PBE predicts that MoGeSi in I4mm has a density of states within about 0.2 eV of the Fermi level of 0.136 states/eV per atom, a shear modulus (Hill average) of 149.9 GPa, a Young's modulus (Hill average) of 352.4 GPa, an elastic constant C11 of 339.3 GPa, an elastic constant C12 of 111.5 GPa and an elastic constant C13 of 85.47 GPa. PBEsol gives Pb3S2Se(1 1 0) surface in I4/mmm (9.0 Å thin film) a surface energy of 0.3 J/m². PBEsol gives CaF2-type CoSi2(1 1 0) surface (7.5 Å thin film) a density of states within about 0.2 eV of the Fermi level of 0.636 states/eV per atom. PBE gives SnSi3O8 in Immm a formation energy of -2.2 eV per atom. PBE predicts that F incorporated on the O sublattice (6-fold site) in Sr2HfTiO6 in I4/m (1/18 substitution) (remark: doubtful) has a net spin moment of the cell of 0.129 μB and a largest spin moment on one atom of 0.065 μB. RPBE gives SrPbTi2O6 in Fm-3m a shear modulus (Hill average) of 92.90 GPa, a Young's modulus (Hill average) of 233.2 GPa, a Poisson's ratio (Hill average) of 0.255, a longitudinal speed of sound in a polycrystal of 6.652 km/s, a transverse speed of sound in a polycrystal of 3.814 km/s and an elastic Debye temperature of 541.4 K. r2SCAN predicts that a neutral W-on-Ge antisite defect in WMoGeSi3 in Amm2 (36-atom cell, μi = μi(pure element)) has a formation energy of 3.2 eV. LDA predicts that GeSb2Se2Te2(10-11) surface in R-3m (10.6 Å thin film) has a surface energy of 0.4 J/m². optB88-vdW predicts that NbRh(1 1 0) surface in P4/mmm (6.0 Å thin film) has a work function of 4.6 eV. PBE gives a neutral Mo-on-Si antisite defect in MoSi2 in Fmmm (27-atom supercell at +0.75% (110) epitaxial strain) (remark: doubtful) a density of states within about 0.4 eV of the Fermi level of 0.351 states/eV per atom. PBE+D3(BJ) predicts that Si2CGe in Cm has a density of states within about 0.4 eV of the Fermi level of 0.125 states/eV per atom. PBE gives Fe incorporated on the Al sublattice in CaAl2Si2 in P-3m1 (1/12 substitution) a density of states within about 0.4 eV of the Fermi level of 0.263 states/eV per atom, a spin polarisation near the Fermi level of -15.12 %, a net spin moment of the cell of 3.453 μB and a largest spin moment on one atom of 2.446 μB. r²SCAN+D3(BJ) gives a neutral O vacancy defect (site 4 of 8) in HfTi2VO8 in Pm (24-atom supercell) a net spin moment of the cell of 4 μB and a largest spin moment on one atom of 1.315 μB. PBE predicts that Ru4Ge3C in R3 has a calculated gap between filled and empty levels of 0.065 eV. PBE+D3(BJ) predicts that a neutral Mo-on-W antisite defect in WMoSe4 in Pmma (24-atom supercell) has a mean outward shift of the defect site's first shell of neighbours of -0.003 Å and a largest shift of a host atom of 0.005 Å. PET-OMat-S (machine-learned potential) gives Mo4Ag in Fmmm a formation energy of 0.2 eV per atom. PET-OMat-S (machine-learned potential) gives half-Heusler ScAuSn a bulk modulus of 87 GPa. optB88-vdW predicts that the (100) surface of Mg2SnSiN4 in I-4 (4.7 Å film) has an ionization potential of 4.5 eV. SevenNet-0 (machine-learned potential) gives Cs3SnPb2I9 in P-3m1 a volume of 51 Å³ per atom. WC gives PdPt3Ge4 in Pm a calculated band gap of 0.0 eV. PBE gives a neutral Al-on-Nb antisite defect in Ta2Nb2CuAgAl10 in I4/mmm (32-atom supercell) a mean outward shift of the defect site's first shell of neighbours of 0.060 Å and a largest shift of a host atom of 0.462 Å. PBE+D3(BJ) predicts that an ultrathin sheet of In2SeS in Pm (number of layers: 1) has an ionization potential of 6.2 eV. PBE gives Fe2CoPd(1 1 0) surface in P4/mmm (3.8 Å thin film) (remark: doubtful) a spin polarisation near the Fermi level of -62.16 %. AM05 gives Ge(1 1 0) surface (film thickness: 6.1 Å, termination: H) an ionization potential of 4.5 eV. PBEsol predicts that MnFeB2(0 1 0) surface in Pmc21 (12.1 Å thin film) has a mean distance to the nearest neighbour of 1.936 Å, a distance between the film's outermost nuclei of 10.91 Å and a shortest distance between two atoms of 1.703 Å. PBEsol gives a neutral Zr-on-W antisite defect in Zr3W2Si3 in P63/mcm (32-atom supercell) a mean outward shift of the defect site's first shell of neighbours of 0.052 Å and a largest shift of a host atom of 0.072 Å. PBE gives CuNiTe2 in P-3m1 a formation energy of -0.1 eV per atom. r2SCAN predicts that Sn2CGe in R3m has a density of states within about 0.4 eV of the Fermi level of 0.175 states/eV per atom. As measured, ZnS (P63mc) has a = 3.81, c = 12.45 Å (4H). As measured, ZnS (phase not stated) has a density of 4.102 g/cm³. PBE gives 4H-ZnS a lattice constant a of 3.847 Å, a lattice constant c of 12.59 Å, a density of 4.011 g/cm³, a mean distance to the nearest neighbour of 2.357 Å and a shortest distance between two atoms of 2.356 Å. LDA predicts that GaAl2N3(11-20) surface in P-3m1 (8.7 Å thin film) has an ionization potential of 5.0 eV. HSE06@PBE gives sinoite (Si2N2O) a calculated smallest direct gap of 6.511 eV. rVV10 predicts that a neutral Br vacancy defect (site 2 of 2) in Ru2Cl3Br3 in Amm2 (32-atom cell, μi = μi(pure element)) has a formation energy of 2.4 eV.